compound  symmetry  method  result
Ba2 N1 Rh1 Zn1  P4/mmm  r²SCAN+rVV10  (ρλ)_max (worst transport axis) 19.8 ×10⁻¹⁶ Ω m²
Co1 Dy2 Ge2  C2/m  DFT (r2SCAN)  (ρλ)_max (worst transport axis) 79.4 ×10⁻¹⁶ Ω m²
Y4RhTe2Se  P2/m  r²SCAN+rVV10  (ρλ)_max (worst transport axis) 30.1 ×10⁻¹⁶ Ω m²
SrZnAl  P-6m2  DFT (r2SCAN)  (ρλ)_max (worst transport axis) 20.5 ×10⁻¹⁶ Ω m²
V5Ga  Cmmm  DFT (r2SCAN)  (ρλ)_max (worst transport axis) 31.2 ×10⁻¹⁶ Ω m²
Co1 In1 Sn4  C2/c  DFT (r2SCAN)  (ρλ)_max (worst transport axis) 23.0 ×10⁻¹⁶ Ω m²; charge-current spin polarization P_j 31 %
Ag1 Ba1 Ca1 Sr2  P4/mmm  DFT (r2SCAN)  (ρλ)_max (worst transport axis) 31.6 ×10⁻¹⁶ Ω m²; charge-current spin polarization P_j 13 %
Cu1 Ru2 Sc4  R3̄m  DFT (r2SCAN)  (ρλ)_max (worst transport axis) 18.9 ×10⁻¹⁶ Ω m²
Mn1 Rh2 Zn1  P4/mmm  DFT (r2SCAN)  (ρλ)_max (worst transport axis) 15.7 ×10⁻¹⁶ Ω m²
Au5 Ge1 Mg4  P4/mmm  DFT (r2SCAN)  (ρλ)_max (worst transport axis) 16.9 ×10⁻¹⁶ Ω m²
Y2CuAu3Al4  P-4m2  DFT (r2SCAN)  (ρλ)_max (worst transport axis) 18.8 ×10⁻¹⁶ Ω m²
Ga1 Nb2 Rh9  P4/mmm  DFT (r2SCAN)  (ρλ)_max (worst transport axis) 13.3 ×10⁻¹⁶ Ω m²
Ba2 Cu4 Ge3 Sn1  P4̄m2  DFT (r2SCAN)  (ρλ)_max (worst transport axis) 24.7 ×10⁻¹⁶ Ω m²
Ge4 La2 Pt3 Ti1  P4̄m2  DFT (r2SCAN)  (ρλ)_max (worst transport axis) 100 ×10⁻¹⁶ Ω m²
Ag1 Se3 Te2  I4/mmm  r²SCAN+rVV10  (ρλ)_max (worst transport axis) 38.6 ×10⁻¹⁶ Ω m²
ScRuP  Pnma  DFT (r2SCAN)  (ρλ)_max (worst transport axis) 37.1 ×10⁻¹⁶ Ω m²